Calculated properties

A surface Hf atom (bonded to 4 F and 4 O; 2.2 Å below the adsorbate-free surface's top heavy atom; one of 2 alike) beside intact adsorbed CoCp(CO)2 on fluorinated monoclinic HfO2(-111) surface (18.3 F/nm²) (at a coverage of 0.76/nm²) was studied in HSE06 ΔSCF on r2SCAN+rVV10 geometries (remark: its lab check passed, but had no case like this; the surface is metastable, as it has a lower form; a bond of the surface opens; less sure, as electrons probably drifted into a level that the hole pulls down; less sure for a transition metal in a compound), where its XPS chemical shift of Hf 4f7/2 from the substrate component equals 0.90 eV.